Simulation summary

We ran LAK on r2SCAN geometries on an In atom (bonded to 6 O at 2.07 to 2.29 Å) in amorphous InGaZnO₄ quenched at 3 K/ps (quenched structure 3, no defects) (remark: such values missed their lab check, which had only other elements; a learned potential made the glass) and found that its quadrupole coupling constant C_Q of ¹¹⁵In is 198 MHz. When an In atom (bonded to 6 O; 3.72 Å from the defect) at interstitial H (charge -1; as a hydroxyl; nearest metals Ga at 2.4 Å, Zn at 2.5 Å, Ga at 2.8 Å, Ga at 2.9 Å and In at 3.0 Å) in amorphous indium gallium zinc oxide with an atomic ratio of In:Ga:Zn = 4:2:3 is calculated with r2SCAN meta-GGA (remark: such values missed their lab check, which had only other elements; a learned potential made the glass; it may ionize in a larger cell; metals trap two of the electrons, and in HSE06 such forms are almost never as stable as charge +1; includes a lasting rearrangement of the glass), the quadrupole coupling constant C_Q of ¹¹⁵In is 154 MHz and the asymmetry η_Q of the quadrupole coupling tensor is 0.65. We ran LAK on r2SCAN geometries on an In atom (bonded to 6 O; 2.77 Å from the defect) at interstitial H (charge -1; as a hydroxyl; nearest metals Zn at 2.3 Å, In at 2.5 Å, In at 2.6 Å, In at 2.6 Å and In at 2.8 Å) in amorphous In-Ga-Zn oxide (In:Ga:Zn = 4:1:1) (remark: such values missed their lab check, which had only other elements; a learned potential made the glass; it may ionize in a larger cell; metals trap two of the electrons, and in HSE06 such forms are almost never as stable as charge +1) and found that its quadrupole coupling constant C_Q of ¹¹⁵In is 227 MHz. We ran r2SCAN meta-GGA on an In atom (neighbours O at 2.13, 2.18, 2.19 and 2.41 Å; H at 1.77 Å; nearest metal Zn at 3.23 Å; 1.77 Å from the defect) at an O vacancy holding one H (charge -1; as H on metal; the missing O was bonded to 2 In and 1 Ga; nearest metals In at 2.0 Å, In at 2.3 Å, Ga at 2.4 Å, Ga at 3.0 Å and Zn at 3.5 Å) in amorphous indium gallium zinc oxide with an atomic ratio of In:Ga:Zn = 3:1:2 (remark: such values missed their lab check, which had only other elements; a learned potential made the glass; metals trap two of the electrons, and in HSE06 such forms are almost never as stable as charge +1; the sign means little, as η is near 1) and found that its quadrupole coupling constant C_Q of ¹¹⁵In is 207 MHz and its asymmetry η_Q of the quadrupole coupling tensor is 0.96. We ran r2SCAN meta-GGA on an In atom (bonded to 6 O; to 5 O without the defect; 2.61 Å from the defect) at interstitial H (charge -1; as a hydroxyl; nearest metals In at 2.6 Å, In at 2.7 Å, In at 3.0 Å, In at 3.1 Å and In at 3.2 Å) in amorphous In₂O₃ (a-In₂O₃) (remark: such values missed their lab check, which had only other elements; a learned potential made the glass; it may ionize in a larger cell; metals trap two of the electrons, and in HSE06 such forms are almost never as stable as charge +1; includes a lasting rearrangement of the glass) and found that its quadrupole coupling constant C_Q of ¹¹⁵In is 123 MHz and its asymmetry η_Q of the quadrupole coupling tensor is 0.44. When an In atom (neighbours O at 2.05, 2.11, 2.16, 2.17 and 2.18 Å; nearest metal Zn at 3.06 Å; 2.52 Å from the defect) at interstitial H (charge +1; as a hydroxyl; nearest metals In at 2.5 Å, Ga at 2.7 Å, In at 2.7 Å, In at 2.8 Å and In at 3.1 Å) in amorphous indium gallium zinc oxide with an atomic ratio of In:Ga:Zn = 2:1:1 is calculated with LAK on r2SCAN geometries (remark: such values missed their lab check, which had only other elements; a learned potential made the glass; the sign means little, as η is near 1), the quadrupole coupling constant C_Q of ¹¹⁵In is 299 MHz and the asymmetry η_Q of the quadrupole coupling tensor is 0.90. We ran r2SCAN meta-GGA on an In atom (bonded to 5 O and 1 H; to 5 O without the defect; 1.94 Å from the defect) at an O vacancy holding one H (charge +1; as H on metal; the missing O was bonded to 1 In, 2 Ga and 1 Zn; nearest metals Zn at 1.9 Å, In at 2.0 Å, Ga at 2.4 Å, Ga at 2.9 Å and Ga at 3.2 Å) in amorphous indium gallium zinc oxide with an atomic ratio of In:Ga:Zn = 1:2:1 (remark: such values missed their lab check, which had only other elements; a learned potential made the glass; includes a lasting rearrangement of the glass; the sign means little, as η is near 1) and found that its quadrupole coupling constant C_Q of ¹¹⁵In is -94 MHz and its asymmetry η_Q of the quadrupole coupling tensor is 0.96. When an In atom (bonded to 6 O; 2.63 Å from the defect) at interstitial H (charge +1; as a hydroxyl; nearest metals Zn at 2.6 Å, Zn at 2.6 Å, In at 2.6 Å, Zn at 2.8 Å and Zn at 2.8 Å) in amorphous In-Ga-Zn oxide (In:Ga:Zn = 5:1:6) is calculated with LAK on r2SCAN geometries (remark: such values missed their lab check, which had only other elements; a learned potential made the glass; includes a lasting rearrangement of the glass), the quadrupole coupling constant C_Q of ¹¹⁵In is 93 MHz. We ran LAK on r2SCAN geometries on an In atom (bonded to 6 O; 3.57 Å from the defect) at an O vacancy (charge +2; the missing O was bonded to 3 In and 1 Ga; nearest metals Ga at 2.1 Å, In at 2.5 Å, In at 2.5 Å, In at 2.7 Å and In at 3.3 Å) in amorphous indium gallium zinc oxide with an atomic ratio of In:Ga:Zn = 3:1:1 (remark: such values missed their lab check, which had only other elements; a learned potential made the glass) and found that its quadrupole coupling constant C_Q of ¹¹⁵In is -206 MHz. When an In atom (bonded to 6 O; 2.55 Å from the defect) at interstitial H (charge -1; as a hydroxyl; nearest metals Ga at 2.4 Å, Ga at 2.5 Å, In at 2.6 Å, Zn at 3.0 Å and In at 3.1 Å) in amorphous In-Ga-Zn oxide (In:Ga:Zn = 5:1:3) is calculated with HSE06 on r2SCAN geometries (remark: such values missed their lab check, which had only other elements; a learned potential made the glass; it may ionize in a larger cell; metals trap two of the electrons, and in HSE06 such forms are almost never as stable as charge +1; includes a lasting rearrangement of the glass), the quadrupole coupling constant C_Q of ¹¹⁵In is -114 MHz.